First-principles data

Formula  Space group  Functional  Remark  Enthalpy of formation [eV atom⁻¹]
Fr2KIBr2  C2/m, #12  r2SCAN  -  -1.96
Rb2SnBrCl3I2  Fmm2, #42  PBEsol  -  -1.35
Mg2YAg  F-43m  HSE06  doubtful: it includes the strain energy of another functional's geometry  -0.20
Ru3Sn2Si  Cmmm, #65  HSE06  -  -0.32